formula  space group  system  functional  result  expt.
PdAg40Au15  P1  -  r2SCAN  net magnetization 0.00 Bohr magnetons per atom  -
Tl2MgSnSe4  I-42m, no. 121  -  HSE06 with spin-orbit coupling where it matters, at 300 K  hole density-of-states effective mass (HSE06) 0.66 m₀  -
Pd4Ge  Cmmm, no. 65  -  r2SCAN  net magnetization 0.00 Bohr magnetons per atom  -
CdAlSbTe  R3m, no. 160  neutral missing Al atom, Al-rich limit  r2SCAN+rVV10  ΔEf 0.20 eV  -
TaNbO4  I41/a, no. 88  -  r2SCAN  bulk elastic modulus 247 GPa  -
ZrCoSi  Imm2, no. 44  -  r2SCAN  E_form -0.69 eV/atom  -
SrCaSi  Pnma, no. 62  -  HSE06  calculated Eg^dir 0.84 eV; calculated band gap with SOC 0.83 eV  -
CaAuBi  P63mc, no. 186  -  r2SCAN+rVV10  density 9.62 g/cc; energy relative to competing phases 38 meV/atom; cohesive energy Ec 3.61 eV/atom; Fermi-level density of states 0.05 per eV per atom  -
ScSbS3  P21/m  -  r2SCAN+D4  average volume per atom 23.4 Å³ per atom  -
Tm5URu6  Immm  (001) surface  r2SCAN  r²SCAN ΔE_ads(H) -1.05 eV; ΔE_ads(CO) at the r²SCAN level -2.615 eV; difference in adsorption energy (H minus CO) at the r2SCAN level 1.57 eV  -
Mg4HgSe5  I-4m2, no. 119  (0 0 1) surface  r2SCAN+rVV10  E_vac − E_VBM 6.49 eV  -
stannite Cu2ZnGeS4  I-42m, no. 121  -  the study of doping limits (r2SCAN, against HSE06's band edges)  n-type doping limit below the conduction band minimum 0.80 eV; p-type doping limit above the VBM 0.21 eV; higher of the two doping limits, each measured into the gap from its band edge 0.80 eV  -
gamma-MoC  -  (11-20) surface  r2SCAN  electron work function 4.21 eV  MoC (phase not stated): work function = 3.8 eV
Cu2InSe3  Cc, no. 9  neutral missing In atom  r2SCAN+rVV10  net magnetic moment of the vacancy supercell relative to the pristine supercell 0.00 μ_B  -
CaAg2Se2  P-3m1  -  rev-vdW-DF2  net magnetization 0.00 Bohr magnetons per atom  -
KCu2S3  Cmcm, no. 63  -  r2SCAN  average volume per atom 20.9 Å³ per atom  -